Simulation summary

Q: What does LAK ΔSCF on r2SCAN geometries give for an O atom (neighbours Ga at 1.82 Å (which has 4 O), In at 2.08 Å (5 O), In at 2.18 Å (5 O)) in amorphous InGaZnO4 of low density (4.75 g/cm³) (defect-free, quenched sample 1) (remark: not checked against measurements; a learned potential made the glass)?
A: The core-level O 1s binding-energy shift (relative to its element's mean in the defect-free film) is 0.17 eV.

Task: estimate the PBEsol ΔSCF on r2SCAN+rVV10 geometries result for an O atom (in C4H8O; bonded to C, and to Si of the surface) of reacted butanal (turned into C5H11O (with CH3 from the slab, on Si)) on amorphous SiO2 with 4.1 Si-CH3 per nm² (coverage 0.69 per nm²) (remark: not checked against measurements; one small patch, and a learned potential made the glass; other products may be lower).
Answer: core-level O 1s binding-energy shift (relative to O bonded to C in gaseous butanal) -1.49 eV

Q: What does r2SCAN ΔSCF on r2SCAN+rVV10 geometries give for an O atom (bonded to C, and to Hf of the surface; O-C 1.28 Å, O-surface Hf 2.22 Å) of intact adsorbed Mo(CO)6 on monoclinic HfO2(-111) hydroxylated to 2.3 bridged and 2.3 terminal OH groups/nm² (surface concentration Γ = 0.76 nm⁻²) (remark: not checked against measurements; a bond of the surface opens)?
A: The core-level O 1s binding-energy shift (relative to O bonded to C in gaseous hexacarbonylmolybdenum) is -3.29 eV, the initial-state part of the O 1s shift (relative to O bonded to C in gaseous hexacarbonylmolybdenum) is -2.14 eV and the final-state (screening) part of the O 1s shift (relative to O bonded to C in gaseous hexacarbonylmolybdenum) is -1.15 eV.

Q: What does LAK ΔSCF on r2SCAN geometries give for an O atom (neighbours Ga at 1.86 Å (which has 4 O), Ga at 1.87 Å (4 O), In at 2.17 Å (6 O)) in amorphous phase of In-Ga-Zn-O with 2:2:1 cation stoichiometry (undefected host, quenched structure no. 8) (remark: not checked against measurements; a learned potential made the glass)?
A: The core-level O 1s binding-energy shift (relative to its element's mean in the defect-free film) is 0.72 eV.